First-principles data

| Crystal | Space group | Case | Method | Remark | Result |
|---|---|---|---|---|---|
| ZrSiO₄ | I4₁/amd | Ni in an interstitial position, in the lowest form on its migration path | HSE06 | not checked against measurements | relaxation volume (charge +2, Fermi level at the valence band top) 7.7 Å³; relaxation volume (charge +2, Fermi level at the conduction band bottom) 16.5 Å³ |
| CaF₂ | Fm3̄m | complex of O replacing F and Y replacing Ca, in its lowest form at each charge | DD-r²SCAN | not checked against measurements | relaxation volume (charge 0) 0.5 Å³; slope of the formation energy with tensile biaxial strain in the (001) plane (charge 0) -4 meV/%; slope of the formation energy with tensile strain under uniaxial stress along [110] (charge 0) -1 meV/% |
| diamond-cubic Ge | Fd-3m | In on Ge's site next to P on Ge's site, in its lowest form at each charge | r2SCAN | - | relaxation volume (charge 0) 6.6 Å³; slope of the formation energy with tensile biaxial strain in the (001) plane (charge 0) -38 meV/%; slope of the formation energy with tensile strain under uniaxial stress along [110] (charge 0) -19 meV/% |
| low quartz (SiO₂) | - | complex of Al replacing Si and Mg replacing Si, in its lowest form at each charge | HSE06 | depends on the cell's size; not checked against measurements | relaxation volume (charge -1, Fermi level at the valence band top) 36.0 Å³; relaxation volume (charge -1, Fermi level at the conduction band bottom) 19.2 Å³; slope of the formation energy with tensile biaxial strain in the (001) plane (charge -1, Fermi level at the valence band top) -196 meV/%; slope of the formation energy with tensile strain under uniaxial stress along [100] (charge -1, Fermi level at the valence band top, minimum over orientations) -129 meV/%; slope of the formation energy with tensile strain under uniaxial stress along [100] (charge -1, Fermi level at the valence band top, maximum over orientations) -34 meV/% |